Calculated properties

When a Fe atom occupying a Be lattice site (Fe_{Be}) in zinc-blende BeSe [F-43m] (1 in every 27 substituted) is calculated with RS-DDH, the net spin moment of the cell is 4 μB and the largest spin moment on one atom is 3.414 μB.
When a neutral Fe vacancy in BaFe2Al9 [P6/mmm] (24-atom cell, from the pure elements) is calculated with revTPSS (remark: doubtful: it includes the strain energy of another functional's geometry), the formation energy is 1.35 eV.
We ran r²SCAN on the (001) facet of sodium vanadium fluoride (NaVF4) [P2_1/c] (3.7 Å thin film) and found that its ionization energy is 4.58 eV.
We ran vdW-DF2 on an Y atom occupying a La lattice site (Y_{La}) (12-fold site) in Mg-La-Sn compound MgLaSn2 [I-42m] (1 in every 8 substituted) and found that its density of states within about 0.4 eV of the Fermi level is 0.336 states/eV per atom.
We ran PET-OMAD-S+D3(BJ) (machine-learned potential) on SnSi5N8 [F-43m] and found that its bulk modulus is 278 GPa.
We ran HSE06 on a Ti atom occupying a Sc lattice site (Ti_{Sc}) in scandium carbide (Sc4C3) [I-43d] (1 in every 32 substituted) (remark: doubtful: it includes the strain energy of another functional's geometry) and found that its substitution energy is 0.70 eV.
When the Ru-Ir compound RuIr3 [P-6m2] is calculated with TASK, the density of states within about 0.4 eV of the Fermi level is 0.966 states/eV per atom.
We ran HSE06 on InAl2As2Sb [P3m1] and found that its theoretical gap between filled and empty levels is 0.037 eV.